Simulation summary

Crystal & Symmetry & System & Theory & Remark & Result \\
\hline
pristine (101) facet of anatase TiO2 & - & C atom (bonded to 3 H and C) of intact adsorbed EtOH, adsorbed at an areal density of 0.86/nm² & r²SCAN on r²SCAN+rVV10 geometries & - & Bader charge of C (ground state) 0.08 e; Bader charge of C (with the core hole, counting its charge) -1.10 e; adsorbate's gain of Bader electrons with the core hole (which overstates the charge transfer) 0.08 \\
gaseous Cu(acac)(thf) & - & name: (acetylacetonato)(tetrahydrofuran)copper & G0W0@ωB97X-D3(BJ)//ωB97X-D3(BJ) & not checked against measurements & binding energy of occupied level 7 (counted from the highest, with levels of like energy grouped) 10.2 eV; binding energy of occupied level 8 (counted from the highest, with levels of like energy grouped) 11.0 eV; binding energy of occupied level 9 (counted from the highest, with levels of like energy grouped) 11.6 eV; binding energy of occupied level 10 (counted from the highest, with levels of like energy grouped) 12.3 eV; binding energy of occupied level 11 (counted from the highest, with levels of like energy grouped) 12.8 eV; binding energy of occupied level 12 (counted from the highest, with levels of like energy grouped) 12.9 eV \\
hydroxylated (111) surface of bixbyite Y2O3 with 3.1 bridging OH groups per nm², following adsorption of 1.0 HF per nm² & - & periodic surface cell, 1.94 nm² in area & rev-vdW-DF2//r²SCAN+rVV10 & a rebuilt layer, which a real surface needn't reach & shift of the vacuum level from the unmodified surface (against the potential deep in the slab) -0.12 eV \\
amorphous In-Ga oxide (In:Ga = 1:2) & - & O atom (bonded to 2 In and 1 Ga; to 2 In and 2 Ga without the defect; 2.24 Å from the defect) at an O vacancy (charge +2; the missing O was bonded to 2 In and 2 Ga; nearest metals Ga at 2.3 Å, In at 2.4 Å, Ga at 2.4 Å, In at 2.4 Å and Ga at 3.3 Å) & HSE06 on r²SCAN geometries & such values missed their lab check; a learned potential made the glass & quadrupole coupling C_Q of ¹⁷O 4.80 MHz \\
GaN in the NaCl (B1) structure containing 4.17% lithium and 4.17% phosphorus on the metal sites & - & fully relaxed, single Ga44Li2P2N48 SQS & HSE06 on r²SCAN+rVV10 geometries & the same calculation in r2SCAN+rVV10 missed its lab check & energy relative to the wurtzite phase 877.7 meV per formula unit \\
ordered Mg0.5Zn0.5Se & P-4m2 & tin dopant on a magnesium site, ordered structure, atoms exchanged with the bulk elements & rev-vdW-DF2 with HSE06 band edges & not checked against measurements & formation energy with Fermi level in mid gap 2.75 eV; most stable charge with Fermi level in mid gap 1 e \\
organosilicate glass (SiCOH) with CH3/Si = 1/3 (Si30C10O55H30 model) & - & reaction Si-CH3 + CH3OH → Si-OCH3 + CH4 of one molecule with one Si-CH3 bond, scissile bond of 1.84 Å chosen to give a low-energy transition structure, attacked Si center bearing 3 O and 1 C, departing C bearing 3 H and 1 Si, angled 110°, 111° and 112° from that bond & rev-vdW-DF2 on r²SCAN+rVV10 geometries & the same calculation in r2SCAN+rVV10 missed its lab check on reaction energies; the glass is a bond-switching model & reaction energy (from the free gas and the empty glass, with the by-product removed to the gas, negative if favourable) -1.24 eV \\
amorphous indium gallium zinc oxide with an atomic ratio of In:Ga:Zn = 2:1:3 & - & Zn atom (bonded to 4 O; 3.61 Å from the defect) at interstitial H (charge -1; as a hydroxyl; nearest metals Zn at 2.6 Å, Zn at 2.6 Å, In at 2.6 Å, In at 2.8 Å and In at 2.8 Å) & LAK on r²SCAN geometries & such values missed their lab check; a learned potential made the glass; it may ionize in a larger cell; metals trap two of the electrons, and in HSE06 such forms are almost never as stable as charge +1; includes a lasting rearrangement of the glass & quadrupole coupling C_Q of ⁶⁷Zn 24.9 MHz \\
GaAs(110) passivated with one OH group on every outermost Ga and one H atom on every outermost As & - & band of the antisymmetric Si-C stretch of CH3 bonded to Si (mixed with the rock of CH3 bonded to Si; 2 modes per cell) at the reacting site after the step O-H* + SiMe3(NMe2) → O-SiMe3* + HNMe2, computational cell 1.4 nm² in area & PBEsol & not checked against measurements; the product may have lower forms; rough, from few k-points & infrared intensity (per cell, summed over both in-plane directions) 2.4 km/mol \\
aqueous [Ce(H3SiO4)(OH)(H2O)6]²⁺ & - & square antiprismatic, singlet, ligand bound by 1 O, protonated at O ×3; ligand, in any protonation state: silicate & B3LYP-D4/C-PCM with no outer waters & - & bond length from Ce to the ligand's O 2.151 Å; bond length from Ce to hydroxide 2.082 Å; shortest bond length from Ce to water 2.522 Å; longest bond length from Ce to water 2.584 Å \\
heterostructure of monolayer PtS2 on polar monolayer CuBiP2S6 & - & √3×√3/1×1 supercell, twist angle 30°, polar layer strained to match, its polarization pointing toward PtS2, which is on its Cu side & HSE06 on r²SCAN+rVV10 geometries & not checked against measurements & calculated band gap 2.0 eV \\
β-Si3N4(0001) with a NH2 coverage of 6.0 nm⁻² and a NH coverage of 6.0 nm⁻² & - & etch step (*N)2(*NH)Si(NH2) + HF(g) + H2O(g) → (*N)2SiF(NH2)···*NH2 + H2O(g) (HF adding across the Si-N back bond (to *NH), with H2O as the proton's relay), periodic surface cell, 1.50 nm² in area & RPBE//r²SCAN+rVV10 & not checked against measurements & co-adsorption energy of both molecules before reaction (negative if bound) -0.67 eV; reaction energy (from the separated reactants to the separated products) 1.05 eV; reaction energy (from the separated reactants to the separated products, at the best site found) 0.87 eV; reaction energy (from the separated reactants to the adsorbed products, before desorption) 0.85 eV \\
3C-gallium(III) phosphide & - & hydrogen interstitial neighboring a silicon dopant on a gallium site, charge +1, spin 1/2, about C3v symmetry, nucleus: Si with 1 H at 1.63 Å and 3 P at 2.24 Å, part of the defect, 3.25 Å from the atom with the most spin & PBEsol on HSE06 geometries & this charge is never the stable one & net spin on the atom (in its Voronoi cell) 0.197 electrons \\
diamond-cubic germanium & - & substitutional antimony neighboring substitutional indium, global-minimum configuration found for each charge state & r²SCAN & - & relaxation volume (charge 0) 22.7 Å³; slope of the formation energy with tensile biaxial strain in the (001) plane (charge 0) -132 meV/%; slope of the formation energy with tensile strain under uniaxial stress along [110] (charge 0, minimum over orientations) -68 meV/%; slope of the formation energy with tensile strain under uniaxial stress along [110] (charge 0, maximum over orientations) -61 meV/% \\
CH2CHCH2-precovered Ir(111) (2.9 CH2CHCH2 per nm²) with adsorbed CHOH & - & slab area 1.03 × 10⁻¹⁴ cm² per cell & RPBE//rev-vdW-DF2 & the same calculation in rev-vdW-DF2 missed its lab check on clean surfaces & formation energy (against CH4(g), H2O(g) and H2(g)) 2.26 eV; change in adsorption energy from the clean surface (positive if weaker) 0.71 eV \\
WC & P-6m2 & Sb on W's site, rich limits set by the pure elements or spontaneous vacancies, ignoring other compounds & r²SCAN & not checked against measurements & solution energy (W-rich, Sb from bulk Sb) 6.38 eV; solution energy (C-rich, Sb from bulk Sb) 5.92 eV \\
wurtzite ZnO & P63mc & Mn on Zn's site, neutral, 5 unpaired electrons, 1e20 defects/cm³, averaged over directions & HSE06 (partly with r²SCAN force constants) + T-matrix and Boltzmann transport & the same calculation in r2SCAN missed its lab check; leaves out scattering by the defect's spin or reorientation & lattice thermal conductivity at 300 K (with only the defect's mass change) 53.7 W/(m K); lattice thermal conductivity at 300 K (with only the defect's force-constant change) 51.8 W/(m K) \\
SiH2Cl2 on fluorinated cubic bixbyite In2O3(111) at 10.1 F nm⁻² & - & coverage 0.56 per nm², reacted: split into SiH2FCl (with F from the surface, unbound) and Cl (on In), 1 Si-Cl bond opened & HSE06-D3//r²SCAN+rVV10 & not checked against measurements; one of several forms of this termination; other products may be lower & reactive adsorption energy from the gas (negative if exothermic) -1.52 eV \\
polar orthorhombic (Pca21) HfO2 with Gd on 6.25% of the cation sites and compensating vacancies on 1.56% of the O sites & - & biaxially strained (+2%) (001) film, single Hf30Gd2O63 SQS, coherent polarization reversal, O-crossing path through Pbcm (cation planes traversed) & HSE06 on r²SCAN+rVV10 geometries & not checked against measurements & switching barrier 198.7 meV per formula unit \\
h-boron nitride & - & hydrogen interstitial neighboring a magnesium dopant on a boron site, at the measured lattice, charge -1, spin 1/2, about Cs symmetry, nucleus: N with 2 B at 1.39 to 1.40 Å and 1 Mg at 1.95 Å, 3.97 Å from the atom with the most spin, mean of 2 alike & DD-PBE0 on HSE06 geometries & this charge is never the stable one & isotropic ¹⁴N hyperfine coupling a 0.88 MHz; axial ¹⁴N hyperfine coupling b (A∥ = a + 2b) 0.19 MHz; quadrupole coupling eQVzz/h of ¹⁴N -2.83 MHz; net spin on the atom (in its Voronoi cell) 0.002 electrons \\
amorphous In-Ga-Zn oxide (In:Ga:Zn = 1:2:1) & - & Zn atom (bonded to 4 O; to 5 O without the defect; 3.49 Å from the defect) at an O vacancy (charge 0; the missing O was bonded to 1 In, 1 Ga and 1 Zn; nearest metals In at 1.3 Å, Ga at 1.7 Å, Zn at 3.2 Å, In at 3.4 Å and Zn at 3.5 Å) & HSE06 on r²SCAN geometries & such values missed their lab check; a learned potential made the glass; includes a lasting rearrangement of the glass & quadrupole coupling C_Q of ⁶⁷Zn 13.5 MHz \\
amorphous indium gallium zinc oxide with an atomic ratio of In:Ga:Zn = 5:1:3 & - & O atom (bonded to 1 In, 1 Ga and 2 Zn; 3.30 Å from the defect) at an O vacancy with one H 2.5 Å away (charge -1; as H on metal; the missing O was bonded to 2 In, 1 Ga and 1 Zn; the metals nearest to the vacant site are In at 1.8 Å, In at 1.9 Å, In at 2.7 Å, In at 3.3 Å and Ga at 3.6 Å) & r²SCAN & not checked against measurements; a learned potential made the glass; it may ionize in a larger cell; metals trap two of the electrons, and in HSE06 such forms are almost never as stable as charge +1; without the cell's charged background, about 0.2 eV higher per unit of positive charge; with the core hole its sign may differ & initial-state O 1s binding-energy shift (relative to its element's mean in the defect-free film) 0.21 eV; initial-state O 1s binding-energy shift (relative to the same atom without the defect) -0.05 eV \\
TiN(001)/amorphous HfO2/TiN(001) & - & interstitial F (1.7 Å into the amorphous HfO2 from the electrode's outer plane; nearest its centre are F at 0.0 Å, Ti at 2.0 Å and Hf at 2.1 Å) in a stack & PBEsol on r²SCAN geometries & atoms' shifts narrowly missed their lab check; one small model of the interface; the stack has a lower, rebuilt form; includes a wider rearrangement of the stack; atoms move off their sites & initial-state Ti 2p binding-energy shift caused by the defect (one atom 2.0 Å from the defect's centre) -0.13 eV; initial-state Hf 4f binding-energy shift caused by the defect (one atom 2.1 Å from the defect's centre) 0.71 eV; initial-state O 1s binding-energy shift caused by the defect (one atom 2.2 Å from the defect's centre) -0.55 eV; initial-state Hf 4f binding-energy shift caused by the defect (one atom 2.2 Å from the defect's centre) 0.98 eV; initial-state N 1s binding-energy shift caused by the defect (one atom 2.5 Å from the defect's centre) -0.15 eV; initial-state O 1s binding-energy shift caused by the defect (one atom 2.6 Å from the defect's centre) 0.02 eV \\
substitutional Ga on the As site near the interface of HfO2 on GaAs(110) & - & 5.2 Å into the GaAs from interface 1, the upper (110) face of GaAs against HfO2, site bonded to 4 Ga & r²SCAN & one site in one model; one charge is only metastable; the same calculation in HSE06 missed its lab check & transition level above valence band of GaAs (+1/0) -0.10 eV \\
vitreous La2Si2O7 & - & reaction La-O + NH3 → La-NH2 + H-O of one molecule with one La-O bond, encounter complex before reaction at one 2.36 Å bond selected for a low-lying TS, attacked La centre with 7 O ligands, departing O linked to 3 La at 109° and 110° to that bond & r²SCAN+rVV10 & a learned potential made the glass; other bonds change too & distance from the attacked La to the leaving O 2.48 Å; distance from the attacked La to the molecule's N 2.52 Å; distance from the molecule's N to the transferred H 1.03 Å; distance from the leaving O to the transferred H 1.96 Å \\
wurtzite aluminium nitride & P63mc & missing nitrogen atom neighboring a boron dopant on an aluminum site, net spin moment: 1 μB for charge 0, 0 μB for charge -1 & r²SCAN & a lower electronic state was found; one vibration describes it poorly; such barriers missed their lab check, and real ones can be far lower & classical capture barrier from the configuration-coordinate curves (electron capture at charge 0) 0.28 eV; Marcus capture barrier (electron capture at charge 0) 0.11 eV; Marcus capture barrier (hole capture at charge -1) 1.15 eV \\
HF2⁻-induced splitting of the Si–N bond of the water-solvated silicon nitride cluster SiF3-N(SiH3)2 & - & associative pathway, 6 additional explicit waters, etchant concentration 1 mol/L & PBE0-D3(BJ)/SMD//B3LYP-D4 & this method missed its lab check & Gibbs energy of the reactant complex relative to the separated reactants (25 °C) 35.6 kJ/mol; Gibbs energy of the first intermediate relative to the separated reactants (adduct, 25 °C) -20.5 kJ/mol; Gibbs energy of the second transition state relative to the separated reactants (Si-F forms and H transfer, 25 °C) 18.4 kJ/mol; Gibbs energy of the second intermediate relative to the separated reactants (adduct, 25 °C) -13.6 kJ/mol; Gibbs energy of the third transition state relative to the separated reactants (2 H transfers, 25 °C) -2.0 kJ/mol; Gibbs energy of the third intermediate relative to the separated reactants (adduct, 25 °C) -50.3 kJ/mol \\
SiHF3/CoSi2(110) with mixed Co/Si termination & - & - & rev-vdW-DF2 & - & longest F-Si bond length within the adsorbate 1.59 Å; Si-H bond length within the adsorbate 1.47 Å \\
the reaction Al(N(CH3)2)2(EtCp)* → Al(N(CH3)2)(EtCp)* + N(CH3)2* on Al-terminated NiAl(100) & - & - & harmonic transition-state theory on r²SCAN+rVV10//rev-vdW-DF2 & the same calculation in rev-vdW-DF2 missed its lab check on barriers; an adsorbate's ring lies on the surface, and has nearly left its metal & log10 of the forward rate constant in s⁻¹ (200 °C) 4.4; log10 of the forward rate constant in s⁻¹ (300 °C) 6.0; log10 of the forward rate constant in s⁻¹ (400 °C) 7.1; log10 of the backward rate constant in s⁻¹ (300 °C, per site at unit coverages) 3.2 \\
hydroxylated α-Al2O3(0001) with a bridging OH density of 15.3 nm⁻² & - & band of the bend of OH bonded to two Al (the 3rd highest in wavenumber of 3 such; one mode per cell) at the reacting site after the step O-H* + O-Hf(OH)3* → (O)2Hf(OH)2* + H2O (earlier: HfCl4 binds at O-H and loses Cl as HCl, then H2O replaces the grafted group's Cl with OH, releasing HCl (three times)), computational cell 1.4 nm² in area & r²SCAN+rVV10 & such values missed their lab check in r2SCAN+rVV10; the product may have lower forms; less sure, as it couples to atoms that were held & harmonic wavenumber 901 cm-1; harmonic wavenumber with D in place of H 693 cm-1 \\
reaction Cu(dmap)2* → Cu(CH3N(CH2)CH2CH(CH3)O)(dmap)* + H* on Al/Cu-terminated θ-CuAl2(101) & - & dmap: 1-dimethylamino-2-propoxide & harmonic transition-state theory on r²SCAN+rVV10//rev-vdW-DF2 & the same calculation in rev-vdW-DF2 missed its lab check on barriers; the surface itself rearranges; it probably has a faster way to split & log10 of the backward rate constant in s⁻¹ (300 °C, per site at unit coverages) -3.7 \\
Ti diffusion along the coincidence interface of Cu(111) with N-terminated TiN(111) & - & matched at 4:3 surface cells, rotated by 30°, TiN strained by -2.4% and -2.4% & r²SCAN & this method missed its lab check; an idealized interface & energy of the substitutional Ti above the most stable state of Ti there 0.00 eV; energy of the pair of substitutional Ti and a vacancy on Cu sites above the most stable state of Ti there 0.02 eV \\